GaPoCl in Pnnm was studied in hybrid DFT (HSE06), where its calculated band gap equals 2.21 eV. Within r2SCAN+U+rVV10, Ag3CrCl7 in Cm is found to have a volume of 23.9 Å³ per atom. Ca3Au2Ge4 in C2/m was studied in DFT (r2SCAN), where its nearest neighbours (Ge–Ge) equals 2.42 Å, its nearest neighbours (Au–Ge) equals 2.48 Å, its nearest neighbours (Ca–Au) equals 3.25 Å and its nearest neighbours (Ca–Ge) equals 3.26 Å. BiSe2 in C2/m was studied in r2SCAN+rVV10, where its electron mass within layers equals 0.59 m_e, its electron density of states mass equals 0.73 m_e, its effective density of conduction states at 300 K equals 1.5e+19 per cm³, its distance to the next conduction band equals 1.36 eV, its hole mass equals 0.67 m_e and its hole mass within layers equals 0.55 m_e. Within DFT (r2SCAN), Cr2IrB2 in Pnnm is found to have a states at the Fermi level of 0.42 per eV per atom. Within DFT (r2SCAN), MgMn2Ga2 in P4/mbm is found to have a site moments (Mg) of -0.12 μB, a site moments (Mn) of 3.51 μB and a site moments (Ga) of -0.11 μB. Within r2SCAN+U, Cr2W3O12 in R-3 is found to have an electron effective mass of 18.00 electron masses. Sr2MnRh4Sn3 in P-4m2 was studied in DFT (r2SCAN), where its magnetic moment equals 0.00 μB per atom. YPd6Au2 in P42/mnm was studied in DFT (r2SCAN), where its mean Bader charge (Y) equals 1.78 e, its mean Bader charge (Pd) equals -0.16 e and its mean Bader charge (Au) equals -0.40 e. Li2IrO4 in C2/m was studied in hybrid DFT (HSE06), where its sizes of the largest moments within atomic spheres (Ir) equals 0.37 μB and its sizes of the largest moments within atomic spheres (O) equals 0.21 μB. Within DFT (r2SCAN), Sc3MgZn4 in I4/mmm is found to have a states at the Fermi level per eV per atom of its element (Sc 3d) of 0.72 and a states at the Fermi level per eV per atom of its element (Zn 3d) of 0.008. Within r2SCAN+rVV10, HgMnSe2 in R-3m is found to have an electrons per atom (filled shells, Hg 5d) of 10, a band centre from the Fermi level (filled shells, Hg 5d) of -5.77 eV, an electrons per atom (filled shells, Mn 3d) of 5.3, a band centre from the Fermi level (filled shells, Mn 3d) of -3.66 eV, an electrons per atom (filled shells, Se 4p) of 4.6 and a band centre from the Fermi level (filled shells, Se 4p) of -3.35 eV. Ti2Ta2Nb5 in P-1 was studied in DFT (r2SCAN), where its colour CIELAB (L*) equals 76, its colour CIELAB (a*) equals 4, its colour CIELAB (b*) equals 0.00 and its colour CIELAB (C*) equals 4. Within DFT (r2SCAN), NaAsTeO6 in P-31c is found to have a volume of 12.4 Å³ per atom. Within r2SCAN+rVV10 shifted to the HSE06 gap, CsSiHTeSe in Cm is found to have a refractive index at 589 nm (at 31° from c) of 2.05, a refractive index at 589 nm (at 55° from a) of 2.44 and a refractive index at 589 nm (along b) of 2.88. Within DFT (r2SCAN), Y4CoTe in Pnma is found to have a states at the Fermi level of 0.49 per eV per atom. Y4PtGa3 in Imm2 was studied in DFT (r2SCAN), where its elastic constant (C11) equals 118 GPa, its elastic constant (C12) equals 68.6 GPa, its elastic constant (C13) equals 48.8 GPa, its elastic constant (C22) equals 115 GPa, its elastic constant (C23) equals 56.1 GPa and its elastic constant (C33) equals 135 GPa. Sr4Bi11 in P-1 was studied in r2SCAN+rVV10, where its mean Bader charge (Sr) equals 1.35 e and its mean Bader charge (Bi) equals -0.49 e. Within hybrid DFT (HSE06), KNaZnS2 in C2/c is found to have a calculated band gap of 3.52 eV. C8H6F8N4O8 in P21/c was studied in r2SCAN+rVV10, where its nearest neighbours (H–N) equals 1.02 Å, its nearest neighbours (C–H) equals 1.09 Å, its nearest neighbours (C–O) equals 1.20 Å, its nearest neighbours (O–N) equals 1.22 Å and its nearest neighbours (C–F) equals 1.35 Å. Within DFT (r2SCAN), MnAuZn in P-62m is found to have an interband ε2 (0.5 eV) of 81, an interband ε2 (0.75 eV) of 48, an interband ε2 (1 eV) of 37, an interband ε2 (1.25 eV) of 35, an interband ε2 (1.5 eV) of 24 and an interband ε2 (2 eV) of 17. In2CrF5 in C2/m was studied in r2SCAN+U+rVV10, where its quadrupole coupling size (Cr) equals 13.0 MHz and its highest NQR line (Cr) equals 6.57 MHz. NaLiTlSb in F-43m was studied in DFT (r2SCAN), where its mean Bader basin volume (Na) equals 9.1 Å³, its mean Bader basin volume (Li) equals 4.3 Å³, its mean Bader basin volume (Tl) equals 34.5 Å³ and its mean Bader basin volume (Sb) equals 49.6 Å³. Pd14GaTe in Amm2 was studied in DFT (r2SCAN), where its states at Fermi level with spin-orbit coupling equals 1.01 per eV per atom.